Calculated properties

Task: estimate the r2SCAN+D3(BJ) result for C34H30N4S2 in P-1.
Answer: calculated band gap 0.33 eV

Task: estimate the MS-PBEl result for trigonal Mo3CrAl2C2 (molybdenum chromium aluminum carbide) in P3m1 (+4.5% [1-100]/[11-20] shear strain).
Answer: calculated band gap 0.00 eV

Q: What does HSE06 hybrid DFT give for trigonal Cs2NaMnH6 (cesium sodium manganese hydride) in P-3m1 (biaxially strained by -1.5% in the (0001) plane) (remark: doubtful: the k-points may have missed a band edge, or a crossing of bands)?
A: The calculated band gap is 2.66 eV.

Task: estimate the DFT (PBEsol) result for monoclinic HgTl2PbBr4 (mercury thallium lead bromide) in C2/m (biaxially strained by -0.5% in the (100) plane).
Answer: calculated band gap 1.43 eV

Task: estimate the HSE06 hybrid DFT result for monoclinic Ni-Au-Cu-Sn compound Ni3Au2CuSn2 in Pm.
Answer: calculated band gap 0.00 eV

Task: estimate the DD-RSH-CAM result for trigonal CsScSe2O8 in P-3m1 (same cell size and shape as ScTlSe2O8).
Answer: calculated band gap 8.56 eV

Q: What does r2SCAN meta-GGA give for orthorhombic Y3TaO7 (yttrium tantalum oxide) in Cmcm?
A: The calculated band gap is 4.02 eV.

Task: estimate the PBEsol+D3(BJ) result for ZnInGaSe3Te in P1.
Answer: calculated band gap 1.11 eV